Simulation summary

DFT (PBEsol) predicts that the (001) facet of cobalt chromium phosphide CoCrP₂ (space group P2₁/m) (5.8 Å film) has a magnetic moment per atom of 0.2 Bohr magnetons per atom.

r2SCAN meta-GGA predicts that the lanthanum nickel bismuth antimonide LaNi₂BiSb (space group P4/nmm) has an E_form of -0.6 eV per atom.

r²SCAN+rVV10 gives Y₆C₂PS₃ (space group C2/m) a DOS within ~0.4 eV of EF of 0.159 states/eV per atom.

HISS predicts that a neutral Ni-on-Hf antisite in intermetallic Hf₂PdNi₃Al₂ (space group P4̄m2) (32-atom cell) has a DOS within ~0.4 eV of EF of 0.424 states/eV per atom.

HSEsol predicts that the (100) facet of intermetallic BaAu₂InSn (space group I4̄m2) (6.9 Å film) (remark: doubtful) has a DOS within ~0.2 eV of EF of 0.423 states/eV per atom.

HSE06 hybrid DFT predicts that the calcium yttrium nickel arsenide CaYNi₂As₂ (space group P6₃/mmc) has a DOS within ~0.4 eV of EF of 0.281 states/eV per atom.

HSE06 hybrid DFT gives intermetallic SrNi₂Ga₂ (space group Fddd) a DOS within ~0.2 eV of EF of 0.433 states/eV per atom.

DFT (PBEsol) gives the (010) facet of cesium potassium carbide CsKC₂ (space group Pnma) (11.7 Å film) (remark: doubtful: the cell isn't fully relaxed) a conduction band minimum below the vacuum level of 0.8 eV.